Cs2SnAs2 in Ibam; r2SCANh; ε_∞ 5.49; lowest optical phonon frequency at Γ 37 1/cm; highest zone-centre vibrational frequency including the LO shift 232 1/cm